Calculated properties

At the r²SCAN+rVV10 level, a Ni3Sn4(001) [C2/m]/SrTiO3(100) [Pm-3m] junction shows a shortest distance across of 1.96 Å and an interface dipole of 0.374 eV.
According to r²SCAN+rVV10, P4/mmm MnGa(001) on P63/mmc Cr2AlC(0001) has a shortest distance across of 2.38 Å.
At the r²SCAN+rVV10 level, Imma BaAg2(011) on P-6m2 LiPd(10-10) shows a shortest distance across of 2.57 Å and a contact potential of -2.20 eV.
According to r²SCAN+rVV10, a CaMg2Sb2(0001) [P-3m1]/Si3Ge(110) [P-4m2] [diamond structure (100)] junction has a shortest distance across of 2.56 Å and an interface dipole of -1.36 eV.